Calculated properties

Ag at the Σ3 (111)[1-10] symmetric tilt grain boundary (coherent twin) in fcc Rh, substituting for Rh, 5.33 solute atoms per nm² by r2SCAN -> shortest Ag-Rh contact 2.69 Å, Bader-analysis charge state of the silver solute (negative = electrons gained) 0.05 e, grain boundary expansion relative to the clean boundary, measured along the boundary normal 0.10 Å